* Fr3Sb2Cl9 (P-3m1): r²SCAN+rVV10 nearest-neighbour Sb–Cl distance 2.51 Å, nearest-neighbour Fr–Cl distance 3.74 Å
* Na3USn2S6 (C2/m): r²SCAN nearest-neighbour U–S distance 2.64 Å, nearest-neighbour Sn–S distance 2.85 Å, nearest-neighbour Na–S distance 2.87 Å
* Sc2PdAg (Fm-3m): r²SCAN nearest-neighbour Sc–Ag distance 2.90 Å, nearest-neighbour Sc–Pd distance 2.90 Å
* NaPuCl5 (C2/c): r²SCAN+rVV10 nearest-neighbour Pu–Cl distance 2.60 Å, nearest-neighbour Na–Cl distance 2.81 Å
* V2RuGe (Ama2): r²SCAN V–V nearest-neighbor distance 2.34 Å, nearest-neighbour V–Ru distance 2.36 Å, nearest-neighbour Ru–Ge distance 2.61 Å
* LaPd4In2 (I4/mmm): r²SCAN Pd–Pd nearest-neighbor distance 2.76 Å, nearest-neighbour Pd–In distance 2.86 Å, nearest-neighbour La–Pd distance 2.89 Å
* SrMg2PtIn (I4mm): r²SCAN nearest-neighbour Mg–Pt distance 2.70 Å, nearest-neighbour Pt–In distance 2.71 Å, nearest-neighbour Sr–Pt distance 3.39 Å
* C12H12HgI2N2 (P-1): r²SCAN+rVV10 nearest-neighbour H–C distance 1.08 Å, nearest-neighbour N–C distance 1.33 Å, C–C nearest-neighbor distance 1.38 Å, nearest-neighbour N–Hg distance 2.42 Å, nearest-neighbour Hg–I distance 2.74 Å
* Li4CuAt5 (R3m): r²SCAN+rVV10 nearest-neighbour Cu–At distance 2.71 Å, nearest-neighbour Li–At distance 2.81 Å
* La6AlGe2 (Immm): r²SCAN Ge–Ge nearest-neighbor distance 2.49 Å, nearest-neighbour La–Ge distance 3.08 Å, nearest-neighbour La–Al distance 3.28 Å
* MnPd6Cu (P4/mmm): r²SCAN nearest-neighbour Pd–Cu distance 2.72 Å, Pd–Pd nearest-neighbor distance 2.72 Å, nearest-neighbour Mn–Pd distance 2.74 Å
* Hf3TiC2Se2 (P3m1): r²SCAN nearest-neighbour Ti–C distance 2.23 Å, nearest-neighbour Hf–C distance 2.28 Å, nearest-neighbour Ti–Se distance 2.67 Å, nearest-neighbour Hf–Se distance 2.75 Å
* BaPdPtAl (R3m): r²SCAN nearest-neighbour Pt–Al distance 2.56 Å, nearest-neighbour Pd–Al distance 2.60 Å, nearest-neighbour Ba–Pt distance 3.41 Å
* La5Pd2O12 (C2/m): r²SCAN nearest-neighbour Pd–O distance 1.98 Å, nearest-neighbour La–O distance 2.40 Å
* Y6As2PTe3 (C2/m): r²SCAN+rVV10 nearest-neighbour Y–P distance 2.77 Å, nearest-neighbour Y–As distance 2.85 Å, nearest-neighbour Y–Te distance 3.10 Å
* NbPdAu2 (P4/mmm): r²SCAN nearest-neighbour Pd–Au distance 2.84 Å, nearest-neighbour Nb–Au distance 2.88 Å
* Ba2Zn3Al5 (Ibam): r²SCAN nearest-neighbour Zn–Al distance 2.66 Å, nearest-neighbour Ba–Zn distance 3.39 Å
* Ba3Pd4Ag2 (C2/m): r²SCAN Pd–Pd nearest-neighbor distance 2.63 Å, nearest-neighbour Pd–Ag distance 2.68 Å, nearest-neighbour Ba–Pd distance 3.36 Å
* PdAuGa3 (Immm): r²SCAN nearest-neighbour Pd–Ga distance 2.59 Å, nearest-neighbour Au–Ga distance 2.62 Å
* CaPtBi (P63mc): r²SCAN nearest-neighbour Pt–Bi distance 2.82 Å, nearest-neighbour Ca–Pt distance 3.05 Å
* TaV5C3 (C2/m): r²SCAN nearest-neighbour V–C distance 1.98 Å, nearest-neighbour Ta–C distance 2.07 Å
* RhPd4Ag (Fddd): r²SCAN nearest-neighbour Rh–Pd distance 2.74 Å, nearest-neighbour Pd–Ag distance 2.76 Å
* RbAuPSeS2 (C2/m): r²SCAN+rVV10 nearest-neighbour P–S distance 2.07 Å, nearest-neighbour P–Se distance 2.14 Å, nearest-neighbour Au–S distance 2.30 Å, nearest-neighbour Rb–S distance 3.46 Å
* Rb3La2CeTe6 (C2/m): r²SCAN+rVV10 nearest-neighbour Ce–Te distance 3.22 Å, nearest-neighbour La–Te distance 3.24 Å, nearest-neighbour Rb–Te distance 3.65 Å
* Tl3(B12H12)Cl (R-3m): r²SCAN nearest-neighbour B–H distance 1.19 Å, nearest-neighbour Tl–H distance 2.88 Å, nearest-neighbour H–Cl distance 3.19 Å
* CsScVBr6 (P312): r²SCAN+U+rVV10 nearest-neighbour Sc–Br distance 2.65 Å, nearest-neighbour V–Br distance 2.65 Å, nearest-neighbour Cs–Br distance 3.56 Å
* Cs2PbSe2S (C2/m): r²SCAN+rVV10 nearest-neighbour Pb–Se distance 2.55 Å, nearest-neighbour Pb–S distance 2.59 Å, nearest-neighbour Cs–Se distance 3.43 Å
* Y3Fe6Al2 (Im-3m): r²SCAN nearest-neighbour Fe–Al distance 2.55 Å, nearest-neighbour Y–Fe distance 2.88 Å
* LaPdScSe3 (P21/m): r²SCAN nearest-neighbour Pd–Se distance 2.52 Å, nearest-neighbour Sc–Se distance 2.67 Å, nearest-neighbour La–Se distance 3.02 Å
* Ag2InSn (P4/mmm): r²SCAN nearest-neighbour Ag–In distance 3.10 Å, nearest-neighbour Ag–Sn distance 3.10 Å
* Ca3PtSn3Bi2 (P-62m): r²SCAN+rVV10 nearest-neighbour Pt–Sn distance 2.84 Å, nearest-neighbour Ca–Pt distance 3.09 Å, nearest-neighbour Sn–Bi distance 3.23 Å
* Nd2CoGe2 (C2/m): r²SCAN nearest-neighbour Co–Ge distance 2.43 Å, nearest-neighbour Nd–Ge distance 3.00 Å